Simulation summary

formula, case, functional, remark, result
F-43m GaAs host with bismuth incorporated at 1.56% of the arsenic lattice positions (3.4×10²⁰ cm⁻³), "without spin-orbit coupling, periodic arrangement of neutral dopant atoms, undoped bulk r2SCAN cell dimensions", DFT (r2SCAN), not checked against measurements, free carriers per dopant in the host bands 0.00
SnO2 (P42/mnm) doped on the Sn site at an atomic ratio Ge/(Ge + Sn) = 3.12% (8.6×10²⁰ cm⁻³), "without spin-orbit coupling, periodic arrangement of neutral dopant atoms, undoped bulk r2SCAN cell dimensions", HSE06 on r²SCAN geometries, not checked against measurements, "free carriers per dopant in the host bands 0.00; computed undoped host band gap 2.827 eV; computed doped-supercell band gap (filled to empty bands, sampled k-points) 2.725 eV"
Si (Fd-3m) with Sn on 0.781% of the Si sites (3.9×10²⁰ cm⁻³), "periodic array of neutral dopants, at the undoped r2SCAN lattice, no spin-orbit coupling", HSE06 on r²SCAN geometries, not checked against measurements, "free carriers per dopant in the host bands 0.00; computed undoped host band gap 1.143 eV; computed doped-supercell band gap (filled to empty bands, sampled k-points) 1.120 eV"
4H-SiC (space group P6₃mc) in which Ge replaces 6.25% of the C atoms (3.0×10²¹ cm⁻³), "periodically repeated neutral dopants, h site coordinated by 4 Si, r2SCAN lattice constants of the pristine host, site symmetry 3m, no SOC", LAK on r²SCAN geometries, "not checked against measurements; another form is close in energy, and other methods may prefer it", free carriers per dopant in the host bands 0.00
InGaZnO4 (space group R3m) doped with 3.1×10²¹ cm⁻³ Sn on 25% of the Zn sites, "crystalline, separate Ga and Zn layers, periodic dopants (q = 0), undoped r2SCAN cell, w/o SOC", TASK on r²SCAN geometries, not checked against measurements; one dopant per cell can't show mixed charge states, free carriers per dopant in the host bands 0.00
P63mc 4H-SiC with 1.56% substitution of C by Ga (7.6×10²⁰ cm⁻³), "periodically repeated neutral dopants, h site coordinated by 4 Si, r2SCAN lattice constants of the pristine host, site symmetry 3m, no SOC", DFT (r2SCAN), "not checked against measurements; another form is close in energy, and other methods may prefer it; one dopant per cell can't show mixed charge states", free carriers per dopant in the host bands 0.00
4H-SiC (space group P6₃mc) in which Te replaces 2.08% of the C atoms (1.0×10²¹ cm⁻³), "periodic array of neutral dopants, site beside 4 Si (hexagonal), at the undoped r2SCAN lattice, site symmetry m, no spin-orbit coupling", DFT (r2SCAN), "not checked against measurements; another form is close in energy, and other methods may prefer it; one dopant per cell can't show mixed charge states", free carriers per dopant in the host bands 0.00
β-Ga2O3 (space group C2/m) doped with 9.5×10²⁰ cm⁻³ Sb substituting for 2.5% of the Ga, "periodic supercell, dopant charge state q = 0, site next to 6 O, undoped r2SCAN cell parameters, site point group m, SOC not included", HSE06 on r²SCAN geometries, not checked against measurements; one dopant per cell can't show mixed charge states, free carriers per dopant in the host bands 0.00
4H-SiC (space group P6₃mc) in which In replaces 6.25% of the C atoms (3.0×10²¹ cm⁻³), "periodically repeated neutral dopants, h site coordinated by 4 Si, r2SCAN lattice constants of the pristine host, site symmetry 3m, no SOC", LAK on r²SCAN geometries, "not checked against measurements; another form is close in energy, and other methods may prefer it; one dopant per cell can't show mixed charge states", free carriers per dopant in the host bands 0.00
3C-SiC (F-43m) with Sn on 3.7% of the C sites (1.8×10²¹ cm⁻³), "periodic array of neutral dopants, at the undoped r2SCAN lattice, no spin-orbit coupling", TASK on r²SCAN geometries, not checked against measurements, free carriers per dopant in the host bands 0.00
4H-SiC (P63mc) with Bi on 2.08% of the Si sites (1.0×10²¹ cm⁻³), "periodic array of neutral dopants, site beside 4 C (quasi-cubic), at the undoped r2SCAN lattice, site symmetry 3m, no spin-orbit coupling", LAK on r²SCAN geometries, "not checked against measurements; another form is close in energy, and other methods may prefer it; one dopant per cell can't show mixed charge states", free carriers per dopant in the host bands 0.00
InGaZnO4 (R3m) with Lu on 25% of the In sites (3.1×10²¹ cm⁻³), "crystal with Ga and Zn in separate layers, periodic array of neutral dopants, at the undoped r2SCAN lattice, no spin-orbit coupling", DFT (r2SCAN), not checked against measurements, free carriers per dopant in the host bands 0.00
"GaAs:Al (F-43m, [Al] = 1.4×10²¹ cm⁻³, 6.25% of the Ga sublattice)", "without spin-orbit coupling, periodic arrangement of neutral dopant atoms, undoped bulk r2SCAN cell dimensions", TASK on r²SCAN geometries, not checked against measurements, free carriers per dopant in the host bands 0.00
germanium (space group Fd-3m) substitutionally doped with tin to 2.0×10²⁰ atoms/cm³ (0.463 atomic percent), "periodically doped with neutral impurities, r2SCAN cell parameters from before doping, excluding SOC, CB edge read at the L point", LAK on r²SCAN geometries, not checked against measurements, free carriers per dopant in the host bands 0.00
"heavily aluminum-doped 3C-SiC (F-43m, doping concentration 1.8×10²¹ cm⁻³, 3.7% C-site substitution)", "without spin-orbit coupling, periodic arrangement of neutral dopant atoms, undoped bulk r2SCAN cell dimensions", HSE06 on r²SCAN geometries, not checked against measurements; one dopant per cell can't show mixed charge states, free carriers per dopant in the host bands 0.00